compound  case  method  remark  result
MoO2Cl2* + Si* → MoO2Cl* + SiCl* on Mo(110) predosed to 16.9 Si per nm²  supercell area of 1.12 nm²  rev-vdW-DF2  this method missed its lab check on clean surfaces' barriers; the clean surface's value is doubtful  ΔETS relative to the clean surface (gas-phase reference for both) 3.79 eV
clean C54-TiSi2(001)  reaction Hf(NMe2)4 → C8H23HfN4* + H* (by C-H scission; Hf(NMe2)4 = tetrakis(dimethylamido)hafnium) at a full inhibitor layer of aniline (bound by aniline → C6H6N* + H*; 4.5 per nm²), 1.57 nm² surface unit cell, gas-phase pressure of 10 Pa  transition-state theory on rev-vdW-DF2//r2SCAN+rVV10  not checked against measurements; a higher saddle may lie on the way; the inhibitors move aside, over an unknown barrier; the slab has a lower form; with estimated vibrations  Arrhenius activation energy for reaction from the adsorbed state (250 °C) 2.83 eV; log10 of the rate constant from the adsorbed state in s⁻¹ at 250 °C -19.2; common logarithm of the rate coefficient for the reverse process (per second) at 250 °C 1.6; lg of the reactive collision probability at the surface at 250 °C -34.2
adsorbate-free GaN(10-10)  etch step CF4(g) → CF3 (on 1 Ga and 1 N) + F (on 1 Ga) (CF4 breaking its C-F bond), cell area 0.99 nm²  HSE06-D3(BJ)//r2SCAN+rVV10  not checked against measurements  binding energy of the reactant to the surface (negative if bound) -0.23 eV; product energy relative to the separated reactants -2.66 eV
hydrogenated amorphous carbon (a-C:H) with 36% H (modelled as C96H54)  reaction C=C + H2O → C(OH)-CH of one molecule with one C=C bond, at one 1.34 Å bond picked as typical, with the attacked C bonded to 1 H and 2 C, and the double bond's other C to 1 H and 2 C at angles of 119° and 121° to the bond, with the molecule beside it, before it reacts  r2SCAN+rVV10  the glass is a bond-switching model  Bader charge on C at the site of attack 0.05 e; Bader charge of the double bond's other C -0.17 e; Bader charge on the O atom of the molecule -1.27 e; QTAIM charge of the transferred H atom 0.61 e
gaseous W(CO)4(PH3)  name: tetracarbonyl(phosphine)tungsten  binary-encounter-Bethe (BEB) theory on Hartree-Fock orbitals with an ωB97M-V threshold  not checked against measurements; Hartree-Fock's electronic state may differ from DFT's  peak electron-impact total ionization cross section (TICS) 20.8 Å²; electron energy at the peak of the ionisation cross section 80 eV
glassy InGaZnO4  In atom (bonded to 6 O; 2.44 Å from the defect) at interstitial H (charge +1; as a hydroxyl; nearest metals In at 2.4 Å, Zn at 2.5 Å, Zn at 2.6 Å, In at 2.6 Å and Ga at 2.7 Å)  HSE06 on r2SCAN geometries  such values missed their lab check, which had only other elements; a learned potential made the glass  C_Q(¹¹⁵In) -189 MHz
Si(100)(2×1) with two Cl atoms per dimer (one on each Si)  etch step (*O)(*Si)(*SiCl)SiCl + HCl(g) → (*O)(*SiCl)SiCl2 + *SiH (HCl breaking the Si-Si back bond; O inserted in one of its back bonds), cell area 1.18 nm²  r2SCAN+rVV10  its k-points omit Γ, so the gap may be too wide  slab valence band maximum (VBM) including surface states, relative to vacuum, before reaction -6.27 eV; vacuum-referenced lowest unoccupied eigenvalue of the slab prior to the step -4.56 eV
a-InZnO (In:Zn = 1:1)  O atom (neighbours Zn at 1.93 Å (which has 4 O), In at 2.18 Å (5 O), In at 2.21 Å (6 O), In at 2.30 Å (5 O)), quenched structure 1, no defects, broadening of 1 eV, energy axis shifted so the ZnO peak matches experiment  LAK with a full core hole on r2SCAN geometries  such values missed their lab check; a learned potential made the glass  O K-edge XANES onset energy at σ = 0.25 Mb 531.70 eV; center of gravity of the O K-edge absorption from 528 to 548 eV 538.15 eV; X-ray absorption peak energy Ep (O K edge, 1st of 4 peaks) 533.2 eV; E_peak (O K-edge XAS, 2nd of 4 peaks) 535.6 eV; E_peak (O K-edge absorption, peak 3 of 4) 538.0 eV; O K-edge XAS peak position (4th of 4 peaks) 541.6 eV
the gas-phase reaction SnMe3(iBu) → SnHMe3 + Me2C=CH2  -  transition-state theory on ωB97M(2)//PBE0-D3(BJ)  not checked against measurements  log10 k∞ (s⁻¹) at 200 °C -20.6; log10 k∞ (s⁻¹) at 300 °C -14.7; log10 k∞ (s⁻¹) at 400 °C -10.5
H-for-O substitution at the (010)-plane 180° ferroelectric domain wall in o-phase (Pca2_1) Hf0.5Zr0.5O2  opposite sign of tetragonal distortion in the two domains, no polar-layer offset, local Pbca structure, cations layered along [001], defect of charge +1 at fractional coordinates (0.25, 0.75, 0.25) of the paraelectric parent, 3-coordinated oxygen site, wall area 53 Å² per defect, oxygen crosses the cation plane as the wall moves  r2SCAN on r2SCAN+rVV10 geometries  not checked against measurements  domain-wall propagation barrier in the absence of the defect, at equal wall area 0.774 eV
Si3N4-on-silicon system with (001) substrate orientation  Si atom (bonded to 4 Si at 2.36 to 2.51 Å; 4.2 Å from the defect's centre; 8.1 Å into the Si from the interface) at interstitial H (charge -1; 8.1 Å into the Si from the interface) in a stack  HSE06 ΔSCF  atoms' shifts narrowly missed their lab check; one small model of the interface; the frozen core made Si's shifts 12% too large in test molecules  BE(Si 2p) − mean BE(Si 2p inside defect-free Si) -0.75 eV
hydroxylated m-ZrO2(-111) with 4.5 bridging OH/nm²  reaction O-H* + butanal → O-(butanal·H)*, surface cell area 1.33 nm²  r2SCAN+rVV10  -  Bader atomic charge of the H atom taking part in the reaction, at the transition state 0.62 e; Bader atomic charge of the C atom taking part in the reaction, at the transition state 1.03 e